Calculated properties

* hydroxylated α-Al2O3(0001) termination with 15.3 μ-OH/nm², O atom (in C10H14IrO4; bonded to C and Ir; O-C 1.29 Å, O-Ir 2.05 Å) of the adsorbed product of the step O-H* + Ir(acac)3 → O-Ir(acac)2* + Hacac, θ = 0.73 nm⁻²: r²SCAN ΔSCF on r²SCAN+rVV10 geometries (remark: its lab check passed, but had no case like this; the product may have lower forms) O 1s XPS peak position on a binding-energy scale zeroed at the adsorbate-free surface's vacuum level and calibrated with one measured line 535.82 eV, O 1s chemical shift referenced to the substrate's own O 1s line 1.58 eV, O 1s core-level shift excluding final-state screening, relative to the same line of the substrate 1.93 eV, O 1s XPS shift due to final-state effects, measured from the substrate's own peak -0.35 eV
* non-crystalline In–Ga–Zn oxide with [In]:[Ga]:[Zn] = 2:1:1, O atom (bonded to 1 In and 3 Zn; 3.12 Å from the defect) (the higher in coupling of 2 such) at interstitial H (charge -1; as H on metal; nearest metals Zn at 1.6 Å, In at 2.1 Å, Ga at 2.7 Å, Zn at 2.8 Å and In at 3.2 Å): LAK on r²SCAN geometries (remark: such values missed their lab check; a learned potential made the glass; usually not the lowest form at this charge) oxygen-17 quadrupolar coupling C_Q 1.85 MHz
* gaseous CN⁺, triplet, cation of: cyano radical: ωB97X-D3(BJ) R_C–N 1.228 angstrom
* a-InGaZnO4 model prepared by cooling at 270 K/ps, O atom (neighbours Ga at 1.91 Å (which has 5 O), Ga at 1.91 Å (5 O), In at 2.20 Å (5 O); 3.59 Å from the defect) at an O vacancy holding one H (charge -1; as H on metal; the missing O was bonded to 2 In and 1 Ga; nearest metals Zn at 1.5 Å, In at 1.9 Å, Zn at 2.1 Å, Zn at 2.6 Å and Ga at 3.0 Å): LAK ΔSCF on r²SCAN geometries (remark: not checked against measurements; a learned potential made the glass; metals trap two of the electrons, and in HSE06 such forms are almost never as stable as charge +1; includes a lasting rearrangement of the glass; without the cell's charged background, about 0.2 eV higher per unit of positive charge) O 1s binding energy relative to the average for oxygen in the defect-free film -0.22 eV
* the reaction CH3C(O)CC(CH2)O* → CH3C(O)CC(CH)O* + H* on Ir(211): rev-vdW-DF2 (remark: this method missed its lab check) E_TS − E_IS, with the adsorbed reactant as initial state 0.63 eV
* N on O's site in amorphous In-Ga-Zn oxide (In:Ga:Zn = 1:3:2), at an O site originally bonded to Ga at 1.84 Å, Ga at 1.85 Å, Zn at 1.99 Å: HISS (remark: a learned potential made the glass; not checked against measurements, and a related check on crystals missed; one site in one model) ΔE_rxn of O vacancy filling (½N2 reference, charge 0 → -1, E_F = E_C, negative when favored) -0.50 eV, ΔE_rxn of O vacancy filling (½N2 reference, charge +2 → -1, E_F = E_C, negative when favored) -2.35 eV
* AlMe2Cl adsorbed on dried amorphous SiO2, with strained, exposed Si and 1.4 free OH per nm², coverage 0.69 per nm², intact: CCSD(T)-corrected RPA+rSE//r²SCAN+rVV10 (remark: not checked against measurements; one small patch, and a learned potential made the glass; counts from the monomer, though the vapour can be largely dimers; the surface is metastable, as it has a lower form; at best metastable, as a reacted form is lower in r2SCAN+rVV10) ΔE_ads (negative means binding) -1.67 eV
* Si2Cl6 adsorbed on Si(111) with monolayer CH3 termination of the top Si atoms, not dissociated, surface concentration 0.87E14 cm-2: ωB97M-V//r²SCAN+rVV10 (remark: not checked against measurements) ΔE_ads (negative means binding) -0.47 eV
* polar orthorhombic HfO2 (space group 29) with cation-site Al at 6.25% and compensating O vacancies on 1.56% of the O sublattice, epitaxial constraint: polar phase (001), biaxial strain +2%, orientation of lowest energy for this phase, 1 SQS, Hf30Al2O63: r²SCAN+rVV10 average Bader charge of Al 2.59 e, average Bader charge of Hf 2.73 e, average Bader charge of O -1.38 e
* one Sc atom on a perfect, vacancy-free 1T-TiS2 ML sheet (freestanding), adsorbed state, 48-atom supercell of the sheet: r²SCAN+rVV10 work function on the side with the atom 4.54 eV
* gaseous (3-aminopropyl)triethoxysilane (APTES), O atom (bonded to C and Si; one of 3 alike), isolated-molecule calculation: RPBE ΔSCF on r²SCAN+rVV10 geometries E_B(O 1s) (E_vac = 0, calibrated to one experimental line) 537.18 eV, O 1s BE shift from O with 2 bonded H neighbors in H2O vapor -2.72 eV
* non-crystalline In–Ga–Zn oxide with [In]:[Ga]:[Zn] = 10:1:1, O atom (bonded to 2 In and 1 Ga; 3.95 Å from the defect) at interstitial H (charge -1; as a hydroxyl; nearest metals Zn at 2.5 Å, In at 2.6 Å, In at 2.7 Å, In at 3.4 Å and In at 3.6 Å): HSE06 on r²SCAN geometries (remark: such values missed their lab check; a learned potential made the glass; it may ionize in a larger cell; metals trap two of the electrons, and in HSE06 such forms are almost never as stable as charge +1; includes a lasting rearrangement of the glass) oxygen-17 quadrupolar coupling C_Q 5.65 MHz